At the r2SCAN meta-GGA level, WRuO5 (C2/c) shows a density of electronic states g(E) within roughly 0.4 eV on either side of the Fermi level of 0.448 states/eV per atom, a spin polarization near EF of -19.28 % and a maximum local spin moment of 0.274 μB.
According to r2SCAN meta-GGA, NiCo2FeMn (Fmm2) has a magnetic moment of 1.9 Bohr magnetons per atom.